Calculated properties

substitutional O at the Ti site 4.7 Å below the Si-terminated C54-TiSi₂(111) surface, axes a < b < c, O relaxes off the site; RPBE on rescaled rev-vdW-DF2 geometries (remark: the same calculation in rev-vdW-DF2 missed its lab check on pure metals; the clean surface is partly reconstructed); substitution energy (O taken from gaseous H2O minus H2, Ti returned to solid Ti) 3.81 eV
c-boron nitride, hydrogen dopant on a nitrogen site, charge -2, H relaxed off the site, like an interstitial beside a vacancy, no free-carrier scattering, 1e20 defects/cm³; HSE06 (partly with r²SCAN force constants) + T-matrix and Boltzmann transport (remark: the same calculation in r2SCAN missed its lab check on dopants that give free carriers; the defect's scattering is probably a little low; from a small supercell, whose images affect the defect strongly); mean phonon-defect scattering rate from the force-constant change alone (3 THz) 0.53 ns⁻¹; mean phonon-defect scattering rate from the force-constant change alone (4 THz) 2.1 ns⁻¹; mean phonon-defect scattering rate from the force-constant change alone (6 THz) 180 ns⁻¹; mean phonon-defect scattering rate from the force-constant change alone (8 THz) 45 ns⁻¹; mean phonon-defect scattering rate from the force-constant change alone (12 THz) 160 ns⁻¹; mean phonon-defect scattering rate from the force-constant change alone (16 THz) 150 ns⁻¹
TiRu in Pm-3m, aluminum dopant on a titanium site; r2SCAN (remark: not checked against measurements); solution energy (against bulk Al and bulk Ti) -0.40 eV
beta-gallium oxide in C2/m, gallium vacancy defect, on the Ga site with 4 O neighbours at a mean 1.84 Å, net spin 3 μB at charge +2 and 2 μB at charge +1; HSE06 (remark: the same atoms are lower as another defect; the spin is unsure; from an extrapolated curve; such barriers missed their lab check, and real ones can be far lower); classical capture barrier from the configuration-coordinate curves (electron capture at charge +2) 0.82 eV; Marcus capture barrier (electron capture at charge +2) 1.28 eV